Computed values

| formula | space group | system | method | mean nearest-neighbor separation [angstrom] | shortest S–neighbor distance in the first coordination shell [angstrom] | maximum distance from S to its first-shell neighbors [angstrom] |
|---|---|---|---|---|---|---|
| rock-salt lanthanum monosulfide | Fm-3m | -2.4% biaxial strain in the (001) plane, other dimensions held | DFT (PBEsol) | 2.833 | 2.833 | 2.903 |